DFT results

Formula	Symmetry	Case	Method	Remark	Result	measured
B3 aluminum phosphide	-	-	r²SCAN	-	phononic thermal conductivity κph parallel to the crystallographic a axis at 300 K from the BTE at the r2SCAN level 106.48 W m-1 K-1; lattice thermal conductivity along the b axis at 300 K (BTE, r2SCAN) 106.48 W m-1 K-1; c-axis lattice thermal conductivity at 300 K from the Boltzmann transport equation with r2SCAN 106.48 W m-1 K-1; MFP below which phonons contribute 50% of κ_lat at 300 K (r²SCAN, BTE) 192.3 nm; isotopically pure average lattice thermal conductivity at 300 K (r2SCAN, BTE) 106.48 W m-1 K-1; τ_4ph⁻¹/τ_tot⁻¹ for heat-carrying modes (r2SCAN-BTE, T = 300 K) 9.0 %	thermal conductivity 0.9 W/(cm K) (300 K), thermal conductivity 0.9 W/(cm K), or 90 W/(m K) (zincblende)
Lu3GeSe2	Immm, #71	-	r²SCAN	-	resistivity ρ at 300 K 18.5 μΩ-cm	-
B2 FeCo	Pm-3m, #221	-	r²SCAN	-	maximum on-site magnetic moment 3.09 μB; magnetisation μ0M 2.46 T; spin polarization ratio at the Fermi energy (absolute value) 18 %; energy of the lowest non-ferromagnetic order relative to the ferromagnetic state 339 meV per magnetic atom	ordered moment 3 μB (B2, for Fe, ordered alloy, approximate value, polarised neutron diffraction), saturation magnetisation 2.433 T (wairauite)
bismuth pyrotitanate	P32, #145	-	r²SCANh	without LO-TO splitting	highest-frequency Γ mode without LO–TO splitting 810 cm-1	-
SrIF5	Cm	-	PBE0	without LO-TO splitting	highest-frequency Γ mode without LO–TO splitting 510 cm-1	-
Cd4SiAs4	P21, #4	-	r²SCAN+rVV10	-	cell volume per atom 24.4 A^3/atom	-
Mg3W3Si4O10S6F2	P1, #1	-	DD-r²SCANH with spin-orbit coupling	-	calculated band gap Eg 2.64 eV	-
nitrosonium hexafluorophosphate	Pc, #7	-	r²SCAN+rVV10	-	calculated band gap Eg 3.03 eV	-
Nd2MnTe7	Cmcm	wavelength: 633, thickness: 10	r²SCAN+rVV10	-	reflectance difference between polarizations at 633 nm 42 points	-
PbSnGe2Te4	R3m, #160	-	HSE	-	calculated smallest direct gap 0.95 eV	-
Cd4In6Sb12Te	I-43m, #217	-	HSE	-	calculated band gap Eg 1.44 eV	-
K3Ni2O4	Cmcm	temperature: 300	r²SCAN+U	without scattering by spins	largest eigenvalue of κ_lat (r2SCAN+U, phonon BTE, T = 300 K) 4.48 W m-1 K-1; average κL at 300 K without isotope scattering (r2SCAN+U, phonon BTE) 2.81 W m-1 K-1; κph,a (300 K, r2SCAN+U BTE) 1.77 W m-1 K-1; b-axis lattice thermal conductivity κl at T = 300 K from Boltzmann transport theory at the r²SCAN+U level 4.48 W m-1 K-1; c-axis lattice thermal conductivity at 300 K from the Boltzmann transport equation with r2SCAN+U 1.87 W m-1 K-1	-
YMg5Rh	Cmcm	spin-orbit: if heavy	phonons alone in r²SCAN, at 300 K	-	r2SCAN electron-phonon resistivity at 300 K, SOC-corrected where applicable 17.87 μΩ-cm; electron mean free path λ at 300 K (r2SCAN, with any SOC correction) 11.5 nm	-
HfTaW2C	P4/mmm, #123	-	r²SCAN	-	calculated band gap Eg 0.00 eV	-
MgZn2-type DyRe2	-	-	GGA-PBEsol	-	resistivity ρ at 300 K 50.5 μΩ-cm	-
FePd4	I4/m, #87	-	r²SCAN	-	bulk elastic modulus 184 GPa	-
Sc4GaS3	Pm-3m, #221	-	r²SCAN	-	net spin moment 0.00 μ_B/atom	-
SrNiH3	P63/mmc, #194	-	r²SCAN	-	E_form -0.45 eV per atom	-
half-Heusler HfPtSn	-	-	r²SCAN with the gap of HSE06, with independent particles	-	extinction coefficient k of the film at 365 nm 3.13; optical constant n of the film at a wavelength of 365 nm 4.49	-
silicon disulfide	P42/nmc, #137	wavelength: 248, thickness: 2000, diameter: 50, bias: 3, gap: HSE06, bands: semilocal, shift: 0.6	a photodiode's simulation (drift-diffusion from r²SCAN and HSE06, with an input set by hand)	with an input set by hand	photodiode cut-off frequency 4.40 GHz; quantum efficiency at a wavelength of 248 nm 80 %; product of 3 dB bandwidth and QE 3.52 GHz; saturation photocurrent per unit area 575.7 A/cm²	-
PbTb5Te5	C2/m	(001) surface	r²SCAN+rVV10	-	E_surf 0.74 J m-2	-
RbZn2Sb2	Pnma, #62	(100) surface	r²SCAN	-	work function Φ 2.66 eV	-
Ba2RuC18H18Cl6	P-3, #147	-	the Bethe-Salpeter equation (on r²SCAN's bands)	-	BSE binding energy of the lowest singlet exciton 2.575 eV; energy of the first non-dark singlet exciton relative to the lowest singlet 2001 meV; singlet–triplet energy gap ΔEST 514.1 meV	-
ThIrSb3	Pbcm, #57	(211) surface	r²SCAN	-	E_surf 0.89 J m-2	-
rhombohedral antimony(III) telluride	R-3m, #166	-	r²SCAN with spin-orbit coupling	-	E_inv (r2SCAN, negative for inverted bands) -0.33 eV	-
silver bismuth sulfide	R-3m, #166	wavelength: 248	HSE06 with independent particles	-	linear absorption coefficient at a wavelength of 248 nm from HSE06 hybrid-functional bands 149.98 per μm; electronic contribution to the relative permittivity from HSE06 bands at the independent-particle level 12.54	-
chalcopyrite zinc germanium nitride	-	temperature: 300, carriers: electrons, doping: 19	r²SCAN	-	longitudinal modulus used as AMSET input 305 GPa	-
TiAg7Cd3Al3B4	P3m1	-	r²SCAN	-	net spin moment 0.00 μ_B/atom	-
MoTc2Ga	Fm-3m, #225	spin-orbit: if heavy	r²SCAN	-	Allen-Dynes logarithmic average frequency ωln (r2SCAN, any SOC correction included) 17.6 meV; defect-free London length λL calculated with r2SCAN, including the spin-orbit correction if any 50 nm; intrinsic coherence length ξ0 (r²SCAN, SOC-corrected where applicable) 314 nm; relative width of the superconducting gap distribution on the Fermi surface in r2SCAN, with any spin-orbit coupling correction 110 %; λ⟨ω²⟩ (r2SCAN, with any SOC correction) 191 meV²; depairing critical current density in the clean limit 13 MA/cm²	-
UCoC2	P4/nmm	-	r²SCAN	-	net spin moment 0.00 μ_B/atom	-
AgGaTeS	Pna21, #33	-	r²SCAN	-	modulus of elasticity in shear 19 GPa; Young's modulus of elasticity 51 GPa	-
MgGa2GeP4	I-42m, #121	temperature: 300	Boltzmann equation in PET-MAD, on a structure that the potential relaxed and DFT didn't	-	relative coherence contribution to the lattice thermal conductivity at 300 K (BTE, machine-learned potential) 0.39 %; 4-phonon scattering normalised by total scattering for heat-transporting modes at 300 K (phonon Boltzmann equation, MLFF) 7.6 %; phonon mean-free-path at a normalised accumulated thermal conductivity of 0.5 at 300 K (Peierls–Boltzmann equation, ML interatomic potential) 353.0 nm; lattice thermal conductivity along the a axis at 300 K from the Boltzmann transport equation with a machine learning interatomic potential 30.69 W m-1 K-1; MLIP-based phonon thermal conductivity in the b direction at 300 K from Boltzmann transport theory 30.69 W m-1 K-1; κL along c at 300 K (MLIP-BTE) 29.79 W m-1 K-1	-